Calculated properties

[r²SCAN] Ce3FeInS7 (P63), temp. 300 K: 50% quantile of the κL-weighted phonon frequency distribution = 31 cm-1, 90% quantile of the κL-weighted phonon frequency distribution = 83 cm-1